{"compound": "TaNbTe4", "space_group": "P3m1, no. 156", "system": "2/2 superlattice", "method": "HSE06+D3(BJ)", "calculated VBM–CBM gap [eV]": 0.00}